First-principles data

baddeleyite-type hafnia, defect pair of a Zr dopant on a Hf site and a vacancy on the O sublattice, charge state -2, at the O site coordinated by 4 Hf at 2.14–2.25 Å by r2SCAN meta-GGA (remark: the ground state's spin is unsure; the vacancy's electrons may be shared out unevenly) => Bader charge of O (one atom 2.1 Å from the defect's centre) -1.31 e, Bader charge of O (mean over 2 atoms 2.3 Å from the defect's centre) -1.37 e, Bader charge of Hf (one atom 2.5 Å from the defect's centre, the lower in value of 2 sorts there) 2.13 e, Bader charge of Hf (one atom 2.5 Å from the defect's centre, the higher in value of 2 sorts there) 2.22 e, Bader charge of Hf (one atom 2.6 Å from the defect's centre) 2.27 e, Bader charge of O (one atom 2.6 Å from the defect's centre) -1.29 e